Calculated properties

crystal & symmetry & method & E(VB) − E(VB−1) [eV] \\
\hline
monoclinic C12H14O4S & P2_1, monoclinic & r²SCAN+rVV10 & 0.00 \\
monoclinic Rb3LaPm2Te6 & C2/m, monoclinic & r²SCAN+rVV10 & 0.00 \\
Cs2Rb4Zn2O5 & C2/m & r²SCAN & 0.02 \\
monoclinic SrGe2F6 & C2/c, monoclinic & r²SCAN & 0.03 \\
monoclinic Ca6PN2Br3 & C2/m, monoclinic & r²SCAN & 0.01 \\
tetragonal Ta4Pt5Ge5 & I-4, tetragonal & r²SCAN & 0.08 \\
rhombohedral Na3PO3S & R3c, rhombohedral & r²SCAN & 0.00 \\
monoclinic Mg(BF4)F & C2/c, monoclinic & r²SCAN & 0.00 \\
monoclinic Cs2Rb3IO6 & C2/m, monoclinic & r²SCAN & 0.00 \\
orthorhombic BaSmAgS3 & Cmcm, orthorhombic & r²SCAN+rVV10 & 0.01 \\
hexagonal Sr2CuAgSb2 & P-6m2, hexagonal & r²SCAN+rVV10 & 0.00 \\
triclinic C7H16N2O4S & P-1, triclinic & r²SCAN+rVV10 & 0.36 \\
hexagonal W2MoSe6 & P-6m2, hexagonal & r²SCAN+rVV10 & 0.03 \\
C20H28N2O4 & P-1 & r²SCAN+rVV10 & 0.30 \\
Sr3Os2O10 & C2/m & r²SCAN & 0.92 \\
orthorhombic C2O2Cl2 & Pbca, orthorhombic & r²SCAN+rVV10 & 0.00 \\